intergranular diffusion of Bi along the Σ5 (310)[001] symmetrical tilt boundary in fcc Cu was studied in GGA-PBEsol (remark: the same calculation in r2SCAN missed its lab check), where its migration barrier of the pair of substitutional Bi and a vacancy on Cu sites (along [001]) equals 1.80 eV and its migration barrier of the pair of substitutional Bi and a vacancy on Cu sites (along [1-30]) equals 2.00 eV.